Computed values

rVV10 gives a Cl-on-S substitution (site 3 of 4) in monoclinic PtSTe (space group No. 6) (1-in-16 replacement) a substitution energy of -0.15 eV.

LDA predicts that a H-on-O substitution (site 2 of 3) in trigonal Ag6Mo2O7F3Cl (space group No. 156) (1-in-14 replacement) (remark: doubtful: it includes the strain energy of another functional's geometry) has a substitution energy of 3.20 eV.

GGA-PBEsol gives monoclinic Cd2MgZn5Te8 (space group No. 8) a hole mass (harmonic mean over directions) of 0.217 m_e and an energy of mixing from CdZn3Te4 and CdMg3Te4 in the Pmm2 structure of 4.593 meV/atom.

r²SCAN gives a Pt-on-Ag substitution in tetragonal Au2Ag (space group No. 139) (1-in-9 replacement) (remark: doubtful) a substitution energy of 0.03 eV.

r²SCAN+rVV10 gives the (010) face of monoclinic PbGe2F6 (space group No. 12) (thickness t = 13.9 Å) a surface energy of 0.16 J/m2.

GGA-PBEsol predicts that a neutral Si monovacancy in tetragonal YRuSi (space group No. 129) (calculated in a cell of 24 atoms) has a density of states within about 0.4 eV of the Fermi level of 0.792 states/eV per atom.

LDA gives orthorhombic Fe4PdNi5 (space group No. 47) a calculated band gap of 0.00 eV.

r²SCAN gives orthorhombic WGa2SbO8 (space group No. 65) (remark: doubtful: the cells may be in different spin or electronic states, so their differences needn't come from the stated change) a mean distance to the nearest neighbour of 1.959 Å and a mean distance from W to its 6 nearest neighbours of 1.952 Å.

GGA-PBEsol predicts that a (10-10)-oriented film of YPt2Sn (approximately 12 Å thick) has a density of states within about 0.2 eV of the Fermi level of 0.492 states/eV per atom.

BEEF-vdW predicts that an As-on-Se substitution (next to 3 Hf) in trigonal Hf2PtS4Se2 (space group No. 156) (with 12.5% arsenic) (remark: doubtful: it relaxed to a cell whose proportions differ from the given one's by over 8%) has a net spin moment of the cell of 0.011 μB and a largest spin moment on one atom of 0.000 μB.

r²SCAN predicts that the (010) face of orthorhombic WRu6Al5 (space group No. 65) (thickness t = 12.7 Å) has a mean distance to the nearest neighbour of 2.569 Å, a distance between the film's outermost nuclei of 10.61 Å and a shortest distance between two atoms of 2.541 Å.

PET-OMAD-S (machine-learned potential) predicts that a neutral Ga monovacancy in triclinic Mg5Ga4Al4 (space group No. 2) (26-atom cell, chemical potentials of the pure elements) has a formation energy of 0.86 eV.

r²SCAN+rVV10 gives Re substituting for Mo (8-fold site) in a sheet of MoSTe (1 in 12) a substitution energy of 1.52 eV.

MACE-MPA-0 (machine-learned potential) gives monoclinic Ca2Ru3O8 (space group No. 12) a lowest optical phonon at the zone centre (negative if imaginary) of 105.2 cm⁻¹.

GGA-PBEsol predicts that Ca substituting for Sr in SrMg6Al2 (space group P4/mmm) (1 in 4) has a substitution energy of 0.23 eV.

PET-OMAD-S (machine-learned potential) predicts that monoclinic Ir2In5 (space group No. 15) has a lowest optical phonon at the zone centre (negative if imaginary) of -31.70 cm⁻¹.